DFT results

| compound | case | method | remark | d(vacancy–nearest Si) after relaxation [Å] | d(vacancy–nearest O) after relaxation [Å] | d(vacancy–nearest Ni) after relaxation [Å] | d(vacancy–nearest Hf) after relaxation [Å] | nearest Si distance from the moved O, relaxed geometry [Å] | nearest Ni distance from the moved O, relaxed geometry [Å] |
|---|---|---|---|---|---|---|---|---|---|
| polar Pca2_1 HfO$_2$(001) slab between two NiSi$_2$(110) electrodes held at the same potential | 8 cation planes thick, fluorite-type NiSi2 strained to fit the film, abrupt single-domain model, polarization counted from cubic fluorite, polarized from bottom to top, with one O moved from the film's outermost layer into the electrode at the bottom interface, one per 79 Å², neutral cell | r2SCAN+rVV10 | not checked against measurements | 1.44 | 2.66 | 2.99 | 2.15 | 1.65 | 1.89 |